Computed values

intermetallic Pt₇Ni₂ (#162), at 5 GPa / MEAM (force field) / lowest ω_opt(Γ) (< 0 if imaginary) 77.95 cm^-1
RbLaSe₂ (rubidium lanthanum selenide) (#164) / DFT-PBEsol / conduction-band effective mass 0.71 m_0